| compound | symmetry | case | measured | theory | remark | E_vac − E_CBM [eV] |
|---|---|---|---|---|---|---|
| θ-Al₂O₃ | C2/m | (110) face, 8.6 Å thick | Al2O3 (amorphous): electron affinity 3 eV | GGA-PBE | - | 3.3 |
| 3R-MoSe₂ | - | 2D sheet, 4L | - | PBE+D3(BJ) | doubtful | 3.9 |
| Na₃YCl₆ | R3̄ | (112̄0) face, 3.5 Å thick | - | GGA-PBE | - | 2.2 |
| TiZr₂S₆ | - | 2D sheet | - | rev-vdW-DF2 | - | 5.7 |
| ordered MoS₁.₅Se₀.₅ | Cm | 2D sheet, 1-layer | - | LDA | doubtful | 4.5 |
| Na₄SnS₄ | P4̄2₁c | (001) face, 3.5 Å thick | - | GGA-PBE | - | 3.5 |
| cubic Na₃SbSe₄ | - | (001) face, 7.4 Å thick | - | GGA-PBE | - | 4.3 |
| ordered Mg₀.₅Zn₀.₅Br₂ | C2/m | 2D sheet, 2L | - | HSE06@PBE | - | 3.3 |
| HfO2 | P42/nmc | (100) surface, 5.4 Å film | HfO2 (phase not stated): electron affinity 2.7 eV | rev-vdW-DF2 | - | 2.6 |
| CsI | - | film, in (001) orientation,, roughly 8 Å in thickness, outermost Cs sites occupied by Rb | - | r²SCAN | - | 1.3 |
| 3C-SiC | F-43m | (110) surface, 7.7 Å film, hydrogen-capped | - | r²SCAN | - | 2.8 |
| ordered Mg₀.₅Hg₀.₂₅Zn₀.₂₅Te | R3m | (112̄0) face, 6.9 Å thick | - | GGA-PBE | - | 3.8 |